Formula; Symmetry; System; Theory; net magnetic moment μ [μB per atom]
CoPtCuAl3; Pmm2; -; SCAN+rVV10; 0.32
Co4N; Pm-3m; +2% uniaxial strain along [001]; DFT-PBEsol; 1.24